Q: What does r²SCAN, initial state alone give for Th₁₄Hf₇TiO₄₄ in P1 (element: O)?
A: The mean initial-state estimate of the O 1s binding energy is 526.21 eV and the range of the initial-state estimates of O 1s over the sites is 0.52 eV.

Task: estimate the optB88-vdW result for CoNb4SiTe4 in Ibam.
Answer: computed band gap 0.0 eV

Q: What does r²SCAN+rVV10 give for InSbO4 in Cmmm?
A: The volume is 12 Å³/atom.

Task: estimate the r²SCAN result for MnTiN2 in P63mc.
Answer: magnetisation with spins free to turn 0.00 T and net moment per magnetic atom with spins free to turn 0.00 μB

Task: estimate the r²SCAN result for Zn₄SiN₄ in Pnma.
Answer: computed least direct gap 1.23 eV

Q: What does r²SCAN+rVV10 give for RbH2SeI in Pmma?
A: The formation energy is -0.7 eV/atom.

Task: estimate the r²SCAN result for the (010) surface of Rb3Mg4Ga4NOF24 in Cm.
Answer: surface energy 0.7 J/m2

Task: estimate the r²SCAN+rVV10 result for CdTh₅Se₄ in C2/m.
Answer: bulk modulus 97 GPa

Task: estimate the r²SCAN+U result for Be₂V(PO₄)₂ in P-3.
Answer: formation energy -2.7 eV/atom

Task: estimate the r²SCAN result for a (01-12) slab of Mn₂Fe₂Co in R3m.
Answer: surface energy 2.1 J/m2

Task: estimate the r²SCAN result for Tl₂NpO₆ in Pbcn (remark: the magnetic order is undecided).
Answer: magnetic moment 0.0 μB/atom

Task: estimate the r²SCAN result for PbHg2F6 in Immm.
Answer: magnetic moment 0.0 μB/atom

Task: estimate the r²SCAN+U result for CuNi₂CrO₆ in P2₁/m.
Answer: formation energy -1.3 eV/atom

Q: What does r²SCAN+rVV10 give for MoTcBr₇ in P-1?
A: The density is 5.15 g/cm³, the energy above competing phases is 54 meV/atom and the cohesive energy is 3.16 eV/atom.

Task: estimate the r²SCAN+rVV10 result for Pd3Hg5Te in Pnma.
Answer: volume 21 Å³/atom

Task: estimate the r²SCAN result for Ba₂WPN₅ in P4/nmm.
Answer: volume 15 Å³/atom

Task: estimate the r²SCAN+rVV10 result for ScTeI₇ in P3m1.
Answer: magnetic moment 0.0 μB/atom

Task: estimate the r²SCAN+rVV10 result for AlHTe in C2.
Answer: formation energy -0.3 eV/atom

Task: estimate the r²SCAN+rVV10 result for SiCO₄ in P-3m1.
Answer: formation energy -2.2 eV/atom

Task: estimate the r²SCAN+rVV10 result for a (1-10) slab of K₅Ti₆Te₁₂ in P1 (remark: may be polar).
Answer: surface energy 0.2 J/m2

Task: estimate the r²SCAN result for Sr₃SnO₄ in Pbcm.
Answer: computed band gap 2.6 eV

Task: estimate the r²SCAN+rVV10 result for BiCuInSe₄ in R-3m.
Answer: volume 25 Å³/atom

Q: What does r²SCAN+U give for Ba₂CoFe₂O₇ in P-42₁m?
A: The computed least direct gap is 1.00 eV.

Task: estimate the r²SCAN+rVV10 result for In₂Hf₂(Se₂)(P₂Se₆)Se₄ in P-1.
Answer: density 5.84 g/cm³, energy above competing phases 115 meV/atom and cohesive energy 3.88 eV/atom